{"compound": "nitrogen replacing silicon at the interface between MoSi2(001) and Si(110)", "system": "1.59 x 10^14 cm^-2", "method": "DFT (r2SCAN)", "remark": "another sort of site lies lower; the contact is strongly strained; a lone dopant may differ; an idealized interface; this method failed its lab check", "energy at the Si site in bulk MoSi2 relative to the main interface site [eV]": 3.86, "energy of an interstitial in MoSi2 away from the interface, relative to the main interface site [eV]": 2.86}
{"compound": "substitutional N on the As site at the Al0.25Ga0.75As/GaAs(001) interface", "system": "1.56 x 10^14 cm^-2", "method": "DFT (r2SCAN)", "energy at the As site in bulk GaAs relative to the main interface site [eV]": 0.34, "relative energy when substituting for As in the 8th GaAs atomic layer (main interface site = 0) [eV]": 0.34, "energy of the As-site substitutional defect in the fourth atomic layer on the GaAs side, relative to the primary interface site [eV]": 0.34, "energy at the As site in the second atomic layer of GaAs relative to the main interface site [eV]": 0.35, "relative energy when substituting for As in the first Al0.25Ga0.75As atomic layer (main interface site = 0) [eV]": 0.00, "energy at the As site in bulk Al0.25Ga0.75As relative to the main interface site [eV]": 0.01}
{"compound": "silicon replacing germanium at the interface between NiGe(212) and Ge(001)", "system": "1.55 x 10^14 cm^-2", "method": "DFT (r2SCAN)", "remark": "the contact is strongly strained; an idealized interface; this method failed its lab check", "energy at the Ge site in bulk NiGe relative to the main interface site [eV]": 0.07}
{"compound": "B segregated at the SiO2/Si(001) interface on the Si site, graded interface model", "system": "1.69 x 10^14 cm^-2", "method": "hybrid DFT (HSE06)", "remark": "a nearly equal site gives another shift; energies inside the insulator are largely the cost of charging the slab; an idealized interface; this method failed its lab check", "energy on the substitutional site in the interior of Si relative to the main interface site [eV]": 0.05, "energy difference ΔE (substitutional site in the 3rd Si atomic plane minus main interfacial site) [eV]": 0.08, "relative energy (Si site in the 2nd Si atomic layer vs. main interface site) [eV]": 0.00}
{"compound": "substitutional Be on Ge or Si sites at the Si0.5Ge0.5/Si(001) interface", "system": "1.69 x 10^14 cm^-2", "method": "DFT (r2SCAN)", "remark": "the alloy is an ordered stand-in", "energy on the substitutional site in the interior of Si relative to the main interface site [eV]": 0.54, "energy for Si-site substitution in the sixth atomic plane of Si with respect to the main interfacial site [eV]": 0.52, "energy difference ΔE (substitutional site in the 3rd Si atomic plane minus main interfacial site) [eV]": 0.46, "energy on the substitutional site in the first atomic layer of Si relative to the main interface site [eV]": 0.25, "relative energy when substituting for Ge in the first Si0.5Ge0.5 atomic layer (main interface site = 0) [eV]": 0.24, "relative energy when substituting for Si in the first Si0.5Ge0.5 atomic layer (main interface site = 0) [eV]": 0.16}
{"compound": "substitutional S on the N site at the Al0.25Ga0.75N/GaN(0001) interface", "system": "2.85 x 10^14 cm^-2", "method": "DFT (r2SCAN)", "energy at the N site in bulk GaN relative to the main interface site [eV]": -0.01, "energy at the N site in the sixth atomic layer of GaN relative to the main interface site [eV]": 0.00, "energy of the N-site substitutional defect in the fourth atomic layer on the GaN side, relative to the primary interface site [eV]": 0.00, "energy at the N site in the second atomic layer of GaN relative to the main interface site [eV]": 0.04, "relative energy when substituting for N in the first Al0.25Ga0.75N atomic layer (main interface site = 0) [eV]": 0.03, "energy at the N site in bulk Al0.25Ga0.75N relative to the main interface site [eV]": 0.17}
{"compound": "Pt-for-Ti substitution at the TiSi2(111)/Si(001) interface, TiSi2 in the C54 phase", "system": "1.12 x 10^14 cm^-2", "method": "DFT (r2SCAN)", "remark": "another sort of site lies lower; an idealized interface; this method failed its lab check", "energy on the substitutional site in the interior of Si relative to the main interface site [eV]": 2.19, "energy on the substitutional site in the first atomic layer of Si relative to the main interface site [eV]": -0.32, "substitutional impurity energy on the Ti site in the second atomic layer of C54-TiSi2, relative to the main interface site [eV]": 0.00, "relative energy of the substitutional impurity on the Ti site in the third atomic layer of C54-TiSi2, referenced to the main interface site [eV]": 0.73, "impurity energy on the titanium sublattice deep inside the C54-TiSi2 layer, measured from the main interface site [eV]": 1.63}
{"compound": "Ge-for-Al or Ge-for-Ga substitution at the heterointerface of Al0.25Ga0.75N on (0001)-oriented GaN", "system": "2.85 x 10^14 cm^-2", "method": "DFT (r2SCAN)", "energy at the Al site in bulk Al0.25Ga0.75N relative to the main interface site [eV]": 0.03}
{"compound": "Sn_Si at the 7-fold CoSi2/Si(001) interface", "system": "1.69 x 10^14 cm^-2", "method": "DFT (r2SCAN)", "remark": "the contact is strongly strained; a lone dopant may differ; an idealized interface; this method failed its lab check", "energy at the Si site in the second atomic layer of CoSi2 relative to the main interface site [eV]": 0.00, "energy at the Si site in bulk CoSi2 relative to the main interface site [eV]": 0.99}
{"compound": "arsenic replacing germanium at the interface between PdGe(001) and Ge(111)", "system": "1.2 x 10^14 cm^-2", "method": "DFT (r2SCAN)", "remark": "an idealized interface; this method failed its lab check", "energy on the substitutional site in the interior of Ge relative to the main interface site [eV]": 1.02, "energy for Ge-site substitution in the sixth atomic plane of Ge with respect to the main interfacial site [eV]": 0.87, "energy difference ΔE (substitutional site in the 3rd Ge atomic plane minus main interfacial site) [eV]": 0.65, "energy on the substitutional site in the first atomic layer of Ge relative to the main interface site [eV]": 0.41, "relative energy when substituting for Ge in the first PdGe atomic layer (main interface site = 0) [eV]": 0.00, "energy at the Ge site in bulk PdGe relative to the main interface site [eV]": 0.57}
{"compound": "substitutional Te on the P site at the In0.5Al0.5P/In0.5Ga0.5P(001) interface", "system": "1.55 x 10^14 cm^-2", "method": "hybrid DFT (HSE06)", "energy at the P site in bulk In0.5Ga0.5P relative to the main interface site [eV]": -0.03, "E(P site, In0.5Ga0.5P atomic layer 3) − E(main interface site) [eV]": 0.00, "relative energy when substituting for P in the first In0.5Ga0.5P atomic layer (main interface site = 0) [eV]": 0.04, "energy at the P site in bulk In0.5Al0.5P relative to the main interface site [eV]": 0.07}
{"compound": "Sb substituting for Si at the C49-TiSi2(131)/Si(111) interface", "system": "1.3 x 10^14 cm^-2", "method": "hybrid DFT (HSE06)", "remark": "an idealized interface; the same calculation in r2SCAN failed its lab check", "energy on the substitutional site in the interior of Si relative to the main interface site [eV]": 1.25, "energy difference ΔE (substitutional site in the 3rd Si atomic plane minus main interfacial site) [eV]": 0.34, "energy on the substitutional site in the first atomic layer of Si relative to the main interface site [eV]": 0.00, "energy cost of moving the impurity from the main interface site to a substitutional Si site in the bulk of C49-TiSi2 [eV]": 1.76}